transition-state theory on optB88-vdW//r2SCAN+rVV10 gives Si2Cl6 adsorbed on a full inhibitor layer of aniline (bound by aniline → C6H6N* + ½ H2; 2.0 per nm²), less one molecule per cell, on clean (110) facet of W (surface cell area 1.48 nm², p = 10 Pa) (remark: not checked against measurements; a better pose may have been missed; with estimated vibrations) a log10 of the equilibrium fractional coverage by the intact molecule, ignoring reactions (400 °C) of -7.3. r2SCAN predicts that a Ga atom (with a share of the trapped electrons; neighbours O at 1.81, 1.83 and 1.97 Å; nearest metal Ga at 2.46 Å; 2.46 Å from the defect) at interstitial H (charge -1; as a hydroxyl; nearest metals Zn at 2.4 Å, Ga at 2.5 Å, In at 2.5 Å, In at 2.8 Å and Ga at 3.2 Å) in low-density non-crystalline InGaZnO4 (mass density 5.53 g/cm³) (remark: not checked against measurements; a learned potential made the glass; metals trap two of the electrons, and in HSE06 such forms are almost never as stable as charge +1; includes a lasting rearrangement of the glass; without the cell's charged background, about 0.2 eV higher per unit of positive charge; with the core hole its sign may differ) has an initial-state Ga 1s binding-energy shift (relative to its element's mean in the defect-free film) of 0.12 eV and an initial-state Ga 1s binding-energy shift (relative to the same atom without the defect) of 0.05 eV. CCSD(T)//PBE0-D3(BJ) gives the gas-phase reaction Pt(CH2CHCH2)2 → Pt + CH2CHCH2CH2CHCH2 (remark: not checked against measurements; spin-orbit coupling is treated only roughly; a ground state's spin is unsure) a reaction enthalpy at 298 K of 372.6 kJ/mol. PBEsol predicts that tetragonal (P42/nmc) ZrO2 with Ba on 3.12% of the cation sites and compensating vacancies on 1.56% of the O sites (clamped to the polar phase's (001) plane at 0% biaxial strain, in its own lowest orientation, one quasi-random Zr31BaO63 cell) (remark: not checked against measurements; the tetragonal cell has distorted in this method) has a shortest edge of the pseudocubic cell of 5.052 Å, a middle edge of the pseudocubic cell of 5.112 Å and a longest edge of the pseudocubic cell of 5.276 Å. HSE06-D3(BJ)//r2SCAN+rVV10 with a ωB97M-V cluster correction predicts that the reaction SiH2I2(g) → SiH2I* + I* (dissociative adsorption) at the two atoms of one dimer (bare Si and bare Si) on otherwise H-covered Si(001)-2×1 (2.36 nm² cell) (remark: not checked against measurements) has an adsorption energy before reaction (negative if bound) of -0.81 eV and a reaction energy (from the separated reactants to the product) of -2.94 eV. r2SCAN+rVV10 gives tetrakis(dimethylamido)hafnium adsorbed on a full inhibitor layer of trimethoxy(propyl)silane (bound by Si(nPr)(OMe)3 + H* → SiC5H13O2* + CH4O; 2.8 per nm²), less one molecule per cell, on a-SiO2 (4.1 OH/nm²) (1.45 nm² supercell) (remark: one patch of a glass that a learned potential made; the slab has a lower form) a shortest distance from the molecule's N to the surface's H of 1.67 Å, a height of the precursor's Hf above the undisturbed layer's top heavy atom of -0.5 Å and a net Bader charge of the adsorbed molecule of 0.11 e. r2SCAN+rVV10//rev-vdW-DF2 predicts that Ta(NH)F4_ads → Ta(HF)NF3_ads on TaN(10-11) (ε phase, N surface termination) (remark: the same calculation in rev-vdW-DF2 missed its lab check) has an activation barrier from the adsorbed reactant of 1.82 eV. PBE0-D3(BJ)//ωB97X-D3(BJ) gives gaseous WOI (name: iodooxotungsten) (remark: not checked against measurements; a ground state's spin is unsure; probably a little low, as the bonds to iodine come out too short) an anion vertical detachment energy of 1.77 eV.